Simulation summary

At the HSE06 (partly with r2SCAN force constants) + T-matrix and Boltzmann transport level, a scandium-on-indium substitution in ZnInGaO4 (indium gallium zinc oxide) [No. 160] (single-mode relaxation time approximation, ordered lattice, neutral defects, n_def = 1e20 cm⁻³, T = 300 K) (remark: the same calculation in r2SCAN missed its lab check; the real, disordered material conducts heat much less well) shows a frequency below which phonons contribute 50% of κL of 1.8 THz and a phonon MFP Λ at κ_cum/κL = 50% of 180 nm.